When BiMg2VO6 in Pnma is calculated with r²SCAN+rVV10, the shear modulus is 44 GPa and the Young's modulus is 114 GPa.